V_O with added F near the a-Al$_{2}$O$_{3}$/a-SiO$_{2}$ interface, distance from interface 1 into the amorphous SiO$_{2}$: 1.7 Å / HSE06 (remark: one site in one model; includes a wider rearrangement of the stack; not checked against measurements) / F binding energy relative to interstitial F 4.7 Å into a-SiO$_{2}$, positive if bound, E$_{F}$ at the CBM of a-Al$_{2}$O$_{3}$: 0.25 eV